{"compound": "cubic titanium orthosilicate", "space_group": "F-43m", "system": "(110)-oriented surface, terminated by O over TiSiO2, from the bulk band edges", "method": "DFT-HSE06", "ionization energy [eV]": 10.15}
{"compound": "orthorhombic BaCu2S2", "space_group": "Pnma", "system": "(100)-oriented surface, terminated by Ba over S, from the bulk band edges", "method": "DFT-r2SCAN", "ionization energy [eV]": 2.82}
{"compound": "tetragonal CuGa2AsTe2", "space_group": "I-4m2", "system": "(100)-oriented surface, terminated by CuGa2AsTe2 over CuGa2AsTe2, from the bulk band edges", "method": "DFT-HSE06", "ionization energy [eV]": 4.92}
{"compound": "Cs3(B12H12)Br", "space_group": "R-3m", "system": "(10-11) surface, ending in half a plane of Cs2Br over H, from the bulk band edges", "method": "DFT-r2SCAN", "ionization energy [eV]": 5.79}
{"compound": "tetragonal Ti2Pd2InBi", "space_group": "I-42d", "system": "(101)-oriented surface, terminated by TiBi over Pd and TiIn, from the bulk band edges", "method": "DFT-r2SCAN", "ionization energy [eV]": 4.24}
{"compound": "H-type lanthanum pyrosilicate", "system": "(001)-oriented surface, terminated by O over O and LaO2, from the bulk band edges", "method": "DFT-HSE06", "ionization energy [eV]": 6.93}
{"compound": "orthorhombic BaGa2Se4", "space_group": "Cccm", "system": "(010)-oriented surface, terminated by half a plane of Ba over Se, from the bulk band edges", "method": "DFT-HSE06", "ionization energy [eV]": 4.49}
{"compound": "Y2Se2S", "space_group": "Immm", "system": "(101) surface, ending in YSe over S, from the bulk band edges", "method": "r2SCAN+rVV10", "ionization energy [eV]": 4.68}
{"compound": "triclinic SbOF3", "space_group": "P-1", "system": "(010)-oriented surface, terminated by 2 F over Sb, from the bulk band edges", "method": "r2SCAN+rVV10", "ionization energy [eV]": 9.97}
{"compound": "Cs2PaF7", "space_group": "C2/c", "system": "(10-1) surface, ending in F over Cs, from the bulk band edges", "method": "DFT-HSE06", "ionization energy [eV]": 8.73}
{"compound": "Na6CoS4", "space_group": "P63mc", "system": "(10-10) surface, ending in Na over 2 Na, from the bulk band edges", "method": "DFT-r2SCAN", "ionization energy [eV]": 3.09}
{"compound": "orthorhombic gadolinium titanate", "space_group": "Cmc21", "system": "(100)-oriented surface, terminated by Gd2Ti2O7 over Gd2Ti2O7, from the bulk band edges", "method": "DFT-r2SCAN", "ionization energy [eV]": 5.67}
{"compound": "triclinic C7H7KO6S", "space_group": "P-1", "system": "(100)-oriented surface, terminated by H2O2 over 2 H, from the bulk band edges", "method": "r2SCAN+rVV10", "ionization energy [eV]": 6.94}
{"compound": "rhombohedral Sr2Ca(PO4)2", "space_group": "R-3m", "system": "(10-11)-oriented surface, terminated by half a plane of Ca over Sr, from the bulk band edges", "method": "DFT-r2SCAN", "ionization energy [eV]": 5.23}
{"compound": "orthorhombic Ba5P4", "space_group": "Pnma", "system": "(100)-oriented surface, terminated by 2 Ba over 2 Ba and P, from the bulk band edges", "method": "DFT-HSE06", "ionization energy [eV]": 2.31}
{"compound": "Sr3CuPtO6", "space_group": "C2/c", "system": "(001) surface, ending in half a plane of O over half a plane of Pt, O, half a plane of O and Sr, from the bulk band edges", "method": "DFT-HSE06", "ionization energy [eV]": 5.92}
{"compound": "orthorhombic Ba3SiO", "space_group": "Imma", "system": "(121)-oriented surface, terminated by 2 Ba over Ba, from the bulk band edges", "method": "DFT-HSE06", "remark": "The ionisation energy lies outside the usual range, so it may be wrong", "ionization energy [eV]": 1.52}
{"compound": "M'-type yttrium orthotantalate", "system": "(010)-oriented surface, terminated by 2 O over Y, from the bulk band edges", "method": "DFT-r2SCAN", "ionization energy [eV]": 7.88}
{"compound": "tetragonal Sr3SnS4", "space_group": "I4/mmm", "system": "(100)-oriented surface, terminated by Sr3SnS4 over Sr3SnS4, from the bulk band edges", "method": "DFT-HSE06", "ionization energy [eV]": 3.71}
{"compound": "orthorhombic Gd2WO6", "space_group": "P212121", "system": "(001)-oriented surface, terminated by O over O, O and W, from the bulk band edges", "method": "DFT-r2SCAN", "ionization energy [eV]": 7.90}
{"compound": "hexagonal ordered W0.25Mo0.75S2", "space_group": "P-6m2", "system": "(0001)-oriented surface, terminated by S over Mo, S, S, Mo, S, S and W, from the bulk band edges", "method": "r2SCAN+rVV10", "ionization energy [eV]": 5.43}
{"compound": "monoclinic C10H10Cl4MnN2", "space_group": "C2/c", "system": "(22-1)-oriented surface, terminated by H (out of HCl) over half a plane of H, Cl (out of HCl) and CH, from the bulk band edges", "method": "r2SCAN+rVV10", "ionization energy [eV]": 5.06}
{"compound": "rhombohedral indium trifluoride", "space_group": "R-3c", "system": "(0001)-oriented surface, terminated by half a plane of F over In, from the bulk band edges", "method": "DFT-r2SCAN", "ionization energy [eV]": 11.77}
{"compound": "monoclinic Cu2MgSiSeS3", "space_group": "Cm", "system": "(11-2)-oriented surface, terminated by Se over Si, from the bulk band edges", "method": "DFT-HSE06", "ionization energy [eV]": 6.08}